DFT results

* AlZn7Ca2 (space group P-4m2, tetragonal), substitutional Ta on the Ca site, 1-in-8 replacement: DFT (r2SCAN) lattice constant a 4.038 Å, lattice constant c 11.08 Å, mean distance from the doped site to its 16 nearest neighbours 3.201 Å, change in volume per atom -2.937 %
* SnTiZrS6 (space group P3m1, trigonal): r²SCAN+D3(BJ) lattice constant a 3.589 Å, lattice constant c 17.46 Å
* CuAuSn (space group I4/mmm), In substituting for Au, 1 in 10: DFT (r2SCAN) lattice constant a 4.166 Å, lattice constant c 12.71 Å, mean distance from the doped site to its 9 nearest neighbours 2.882 Å, change in volume per atom 1.608 %
* La4SiAs2Se (space group P2/m, monoclinic), substitutional P on the Si site, x_P = 25%: DFT (r2SCAN) lattice constant a 7.568 Å, lattice constant b 4.373 Å, lattice constant c 7.577 Å, mean distance from the doped site to its 6 nearest neighbours 3.064 Å, change in volume per atom -0.565 %
* lutetium aluminium garnet (space group Ia-3d, cubic), substitutional Ti on the Lu site, 1-in-12 replacement: hybrid DFT (HSE06) lattice constant a 11.88 Å, mean distance from the doped site to its 8 nearest neighbours 2.270 Å, change in volume per atom -0.714 %
* ZnCd2S2Te (space group P3m1, trigonal): DFT (r2SCAN) lattice constant a 4.182 Å, lattice constant c 10.46 Å, density 5.051 g/cm³, mean distance to the nearest neighbour 2.532 Å, shortest distance between two atoms 2.494 Å
* AgRh2Se4 (space group I41/amd, tetragonal): DFT (r2SCAN) lattice constant a 7.477 Å, lattice constant c 10.59 Å
* VPt3 (space group Pm-3m), Fe substituting for Pt, 1 in 24: DFT (r2SCAN) (remark: doubtful: the run may have ended in a false, metastable or unconverged electronic or spin state) lattice constant a 3.894 Å, mean distance from the doped site to its 12 nearest neighbours 2.730 Å, change in volume per atom -0.335 %
* CoTi3 (space group Cmcm, orthorhombic), substitutional Pd on the Co site, 1-in-6 replacement: DFT (r2SCAN) lattice constant a 2.909 Å, lattice constant b 10.08 Å, lattice constant c 8.484 Å, mean distance from the doped site to its 6 nearest neighbours 2.554 Å, change in volume per atom 1.578 %
* Pt3Fe8Mn (space group P2/m, monoclinic), substitutional Au on the Pt site (next to 11 Fe and 1 Mn), 1-in-6 replacement: DFT (PBEsol) (remark: not the ground state) lattice constant a 5.144 Å, lattice constant b 3.816 Å, lattice constant c 8.099 Å, mean distance from the doped site to its 12 nearest neighbours 2.630 Å, change in volume per atom 0.957 %
* Rh3Cr (space group Pm-3m, cubic), substitutional Mo on the Cr site, 1-in-8 replacement: DFT (r2SCAN) lattice constant a 3.791 Å, mean distance from the doped site to its 12 nearest neighbours 2.683 Å, change in volume per atom 0.428 %
* hexagonal trilithium antimonide, substitutional Hg on the Li site (9-fold site), x_Hg = 4.17%: DFT (r2SCAN) lattice constant a 4.688 Å, lattice constant c 8.354 Å, mean distance from the doped site to its 9 nearest neighbours 2.972 Å